At the r²SCAN+rVV10 level, a thallium gallium diselenide(111) slab (space group Cc, monoclinic) shows a surface formation energy of 0.39 J m⁻².
At the r2SCAN level, a RbBe(BF<sub>4</sub>)F<sub>2</sub>(010) slab (space group Pm, monoclinic) (remark: perhaps lowered by a distortion) shows a surface formation energy of 0.22 J m⁻².
According to r²SCAN+rVV10, the (101) surface of CaAgBi (space group Pnma) has a surface formation energy of 0.79 J m⁻².
At the r²SCAN+rVV10 level, a LiGeTe<sub>2</sub>(10-14) slab (space group R-3m, rhombohedral) shows a surface formation energy of 0.34 J m⁻².
According to PBEsol, the (100) surface of MnGe (space group P213) has a surface formation energy of 1.67 J m⁻².
At the r²SCAN+rVV10 level, an AlSi<sub>5</sub>B<sub>23</sub>(101) slab (space group P1, triclinic) (remark: may be polar) shows a surface formation energy of 2.40 J m⁻².
According to r²SCAN+D4, a sulfur(13-1) slab (space group C2/c, monoclinic) has a surface formation energy of 0.11 J m⁻².
At the r2SCAN level, a MgCu<sub>4</sub>Sn(111) slab (space group F-43m, cubic) shows a surface formation energy of 1.41 J m⁻².